Computed values

Calculations on the oxygen-vacancy–hydrogen complex near the interface of SiO$_{2}$-capped GaN(1$\bar{1}$00) (at a depth of 0.7 Å in amorphous SiO$_{2}$ from interface 1) with r2SCAN meta-GGA (remark: one site in one model; not checked against measurements) yield an E$_{b}$,H (positive if bound) w.r.t. interstitial H 4.6 Å into amorphous SiO$_{2}$ at E$_{F}$ = E$_{V}$(GaN) of -0.32 eV, an E$_{b}$ (>0 bound) vs. interstitial H at 4.6 Å in a-SiO$_{2}$, E$_{F}$ at mid-gap of GaN of 0.34 eV and a H passivation (binding) energy vs. interstitial H at 4.6 Å depth in amorphous SiO$_{2}$, E$_{C}$ − E$_{F}$ = 0 in GaN, positive if bound of 0.34 eV.